DFT results

Ge2InSbTe5 in P3m1, +1% uniaxial strain along [11-20] | rev-vdW-DF2 | density of states within about 0.2 eV of the Fermi level: 0.330 states/eV per atom | energy relative to the unstrained cell: 0.344 meV/atom | uniaxial stress, positive in tension: 0.398 GPa
LaLuAl$_2$O$_6$ in P4/mmm, under an applied pressure of 7.5 GPa | r2SCAN (remark: doubtful) | hole mass (harmonic mean over directions): 0.879 m_e